DFT results

Calculations on one Ar atom in organosilicate glass (SiCOH) with two methyl groups to three Si (modelled as Si27C18O45H54) (at one cell's bottleneck, centred 1.77 Å from the nearest atom of the undisturbed glass, closest contact Ar to H 2.46 Å) with r2SCAN+rVV10 (remark: not checked against measurements; the glass is a bond-switching model; what the saddle joins is unconfirmed; the top is approximate, as no saddle converged) yield a barrier to permeation (highest point of the easiest path through the glass, relative to the free gas) of 0.15 eV, a barrier to diffusion (highest point of the easiest path through the glass, relative to the lowest site) of 0.37 eV and a zero-point correction to the barrier to permeation of 0.01 eV.
Calculations on one Ne atom in glassy SiO$_{2}$ (at one cell's bottleneck, in a ring of 7 Si and 7 O atoms, centred 2.26 Å from the nearest atom of the undisturbed glass, closest contact Ne to O 2.43 Å) with PBE0-D3(BJ) on r2SCAN+rVV10 geometries (remark: not checked against measurements; a learned potential made the glass) yield a barrier to permeation (highest point of the easiest path through the glass, relative to the free gas) of 0.38 eV and a barrier to diffusion (highest point of the easiest path through the glass, relative to the lowest site) of 0.47 eV.
With PBE0-D3(BJ) on r2SCAN+rVV10 geometries, we obtain for one triplet O2 molecule in borophosphosilicate glass with three B and two P to 14 Si (modelled as Si28B6P4O75) (at one cell's bottleneck, in a ring of 5 Si, 1 B, 1 P and 7 O atoms, centred 1.99 Å from the nearest atom of the undisturbed glass, closest contact O to O 2.50 Å) (remark: not checked against measurements; the glass is a bond-switching model; the search can miss sites where the gas takes an electron or reacts) a barrier to permeation (highest point of the easiest path through the glass, relative to the free gas) of 0.69 eV and a barrier to diffusion (highest point of the easiest path through the glass, relative to the lowest site) of 0.83 eV.
With r2SCAN on r2SCAN+rVV10 geometries, we obtain for one HF molecule in Si$_{36}$N$_{22}$C$_{28}$H$_{54}$ model of a-SiCN:H at 39 at% H (at one cell's bottleneck, in a ring of 13 Si, 10 C and 3 N atoms, centred 2 Å from the nearest atom of the undisturbed glass, closest contact H to H 1.58 Å) (remark: not checked against measurements; the glass is a bond-switching model; for the intact gas, which may also react with the glass) a barrier to permeation (highest point of the easiest path through the glass, relative to the free gas) of 0.12 eV and a barrier to diffusion (highest point of the easiest path through the glass, relative to the lowest site) of 0.75 eV.
Calculations on one Ar atom in phosphosilicate glass with one P to eight Si (modelled as Si32P4O74) (at one cell's bottleneck, in a ring of 8 Si, 2 P and 10 O atoms, centred 2.11 Å from the nearest atom of the undisturbed glass, closest contact Ar to O 2.81 Å) with PBE0-D3(BJ) on r2SCAN+rVV10 geometries (remark: not checked against measurements; the glass is a bond-switching model) yield a barrier to permeation (highest point of the easiest path through the glass, relative to the free gas) of 1.03 eV and a barrier to diffusion (highest point of the easiest path through the glass, relative to the lowest site) of 1.21 eV.
Calculations on one H2O molecule in hydrogenated amorphous silicon (a-Si:H) containing 10% hydrogen (H$_{12}$Si$_{108}$ supercell) with PBE0-D3(BJ) on r2SCAN+rVV10 geometries (remark: not checked against measurements; a learned potential made the glass; for the intact gas, which may also react with the glass; in some cells the gas is partly an ion, which semilocal DFT favours, or a lower path may be missing, or what the saddle joins is unconfirmed, or one of the path's saddles is unconfirmed, so the barrier may be too low) yield a barrier to permeation (highest point of the easiest path through the glass, relative to the free gas, median over 5 cells) of 2.55 eV and a barrier to diffusion (highest point of the easiest path through the glass, relative to the lowest site, median over 5 cells) of 2.99 eV.
Calculations on one H2 molecule in borosilicate glass with an atomic ratio B:Si = 4:15 (modeled as Si$_{30}$B$_{8}$O$_{72}$) (at one cell's bottleneck, in a ring of 8 Si and 8 O atoms, centred 2.09 Å from the nearest atom of the undisturbed glass, closest contact H to O 2.41 Å) with r2SCAN+rVV10 (remark: not checked against measurements; the glass is a bond-switching model) yield a barrier to permeation (highest point of the easiest path through the glass, relative to the free gas) of 0.26 eV, a barrier to diffusion (highest point of the easiest path through the glass, relative to the lowest site) of 0.39 eV and a zero-point correction to the barrier to permeation of 0.10 eV.
With r2SCAN+rVV10, we obtain for one H2 molecule in organosilicate glass (SiCOH) with one methyl group to three Si (modelled as Si30C10O55H30) (at one cell's bottleneck, in a ring of 11 Si and 11 O atoms, centred 1.76 Å from the nearest atom of the undisturbed glass, closest contact H to H 2.01 Å) (remark: not checked against measurements; the glass is a bond-switching model) a barrier to permeation (highest point of the easiest path through the glass, relative to the free gas) of 0.32 eV, a barrier to diffusion (highest point of the easiest path through the glass, relative to the lowest site) of 0.44 eV and a zero-point correction to the barrier to permeation of 0.09 eV.
With r2SCAN on r2SCAN+rVV10 geometries, we obtain for one CO molecule in a-SiC:H with 42 at.% H (modeled as Si$_{40}$C$_{44}$H$_{60}$) (at one cell's bottleneck, in a ring of 12 Si and 12 C atoms, centred 1.31 Å from the nearest atom of the undisturbed glass, closest contact C to H 2.06 Å) (remark: not checked against measurements; the glass is a bond-switching model; for the intact gas, which may also react with the glass) a barrier to permeation (highest point of the easiest path through the glass, relative to the free gas) of 2.17 eV and a barrier to diffusion (highest point of the easiest path through the glass, relative to the lowest site) of 1.62 eV.
Calculations on one He atom in OSG network (SiCOH) of composition Si$_{32}$C$_{16}$O$_{48}$H$_{32}$ whose bridging units are 25% CH$_{2}$ (at one cell's bottleneck, in a ring of 8 Si, 2 C and 6 O atoms, centred 1.22 Å from the nearest atom of the undisturbed glass, closest contact He to H 2.13 Å) with PBE0-D3(BJ) on r2SCAN+rVV10 geometries (remark: not checked against measurements; the glass is a bond-switching model) yield a barrier to permeation (highest point of the easiest path through the glass, relative to the free gas) of 0.19 eV and a barrier to diffusion (highest point of the easiest path through the glass, relative to the lowest site) of 0.24 eV.
With r2SCAN+rVV10, we obtain for one Ar atom in OSG (SiCOH) with one methyl group per Si atom (modeled as Si$_{22}$C$_{22}$O$_{33}$H$_{66}$) (at one cell's bottleneck, centred 1.78 Å from the nearest atom of the undisturbed glass, closest contact Ar to H 2.56 Å) (remark: not checked against measurements; the glass is a bond-switching model) a barrier to permeation (highest point of the easiest path through the glass, relative to the free gas) of 0.44 eV, a barrier to diffusion (highest point of the easiest path through the glass, relative to the lowest site) of 0.59 eV and a zero-point correction to the barrier to permeation of 0.02 eV.
Calculations on one NH3 molecule in Si$_{46}$N$_{32}$C$_{26}$H$_{28}$ model of a-SiCN:H at 21 at% H (at one cell's bottleneck, in a ring of 9 Si, 4 C and 5 N atoms, centred 1.39 Å from the nearest atom of the undisturbed glass, closest contact H to H 1.69 Å) with r2SCAN on r2SCAN+rVV10 geometries (remark: not checked against measurements; the glass is a bond-switching model; for the intact gas, which may also react with the glass) yield a barrier to permeation (highest point of the easiest path through the glass, relative to the free gas) of 2.13 eV and a barrier to diffusion (highest point of the easiest path through the glass, relative to the lowest site) of 2.45 eV.
Calculations on one triplet O2 molecule in a-SiOCN containing 11 at.% H (Si$_{40}$O$_{40}$N$_{18}$C$_{10}$H$_{14}$ cell) (at one cell's bottleneck, in a ring of 11 Si, 1 C, 3 N and 7 O atoms, centred 2.2 Å from the nearest atom of the undisturbed glass, closest contact O to H 2.36 Å) with r2SCAN+rVV10 (remark: not checked against measurements; the glass is a bond-switching model; the search can miss sites where the gas takes an electron or reacts) yield a barrier to permeation (highest point of the easiest path through the glass, relative to the free gas) of -0.01 eV, a barrier to diffusion (highest point of the easiest path through the glass, relative to the lowest site) of 0.30 eV and a zero-point correction to the barrier to permeation of 0.03 eV.
Calculations on one triplet O2 molecule in amorphous hydrogenated silicon nitride (SiN:H) with 20 atomic percent hydrogen (simulation cell Si$_{44}$N$_{62}$H$_{26}$) (at one cell's bottleneck, in a ring of 9 Si and 9 N atoms, centred 1.79 Å from the nearest atom of the undisturbed glass, closest contact O to H 1.99 Å) with rev-vdW-DF2 on r2SCAN+rVV10 geometries (remark: not checked against measurements; the glass is a bond-switching model; the search can miss sites where the gas takes an electron or reacts; for the intact gas, which may also react with the glass) yield a barrier to permeation (highest point of the easiest path through the glass, relative to the free gas) of 0.88 eV and a barrier to diffusion (highest point of the easiest path through the glass, relative to the lowest site) of 1.21 eV.
Calculations on one Ar atom in hydrogenated amorphous carbon (a-C:H) with 36% H (modelled as C96H54) with r2SCAN on r2SCAN+rVV10 geometries (remark: not checked against measurements; the glass is a bond-switching model) yield a barrier to permeation (highest point of the easiest path through the glass, relative to the free gas, median over 5 cells) of 2.33 eV and a barrier to diffusion (highest point of the easiest path through the glass, relative to the lowest site, median over 5 cells) of 2.06 eV.